Formula, Symmetry, Theory, Result
orthorhombic La2CuAg, #26, r2SCAN meta-GGA, electron occupation of the 4d subshell per silver atom 9.7; normalized first moment of the occupied Ag 4d projected density of states about E_F -5.45 eV
monoclinic BiBS3O12, #15, r2SCAN meta-GGA, electron occupation of the 6s subshell per bismuth atom 1.9; normalized first moment of the occupied Bi 6s projected density of states about the VBM -7.72 eV; electron occupation of the 6p subshell per bismuth atom 1.1; normalized first moment of the occupied Bi 6p projected density of states about the VBM -5.91 eV; electron occupation of the 2p subshell per boron atom 1.1; normalized first moment of the occupied B 2p projected density of states about the VBM -7.85 eV
monoclinic AgSiTeO6, #15, r2SCAN meta-GGA, electron occupation of the 5p subshell per tellurium atom 1.3; normalized first moment of the occupied Te 5p projected density of states about the VBM -6.06 eV; electron occupation of the 2p subshell per oxygen atom 5.0; normalized first moment of the occupied O 2p projected density of states about the VBM -3.37 eV
orthorhombic Sc6AlSi2, #71, r2SCAN meta-GGA, electron occupation of the 3d subshell per scandium atom 1.8; normalized first moment of the occupied Sc 3d projected density of states about E_F -1.38 eV; electron occupation of the 3p subshell per aluminum atom 2.8; normalized first moment of the occupied Al 3p projected density of states about E_F -1.95 eV; electron occupation of the 3p subshell per silicon atom 3.3; normalized first moment of the occupied Si 3p projected density of states about E_F -2.85 eV